formula	space group	method	electronic density of states near the Fermi level (within about 0.2 eV) [states/eV per atom]
TaHf2S2Se4	Cm, No. 8	vdW-DF3-opt1	0.385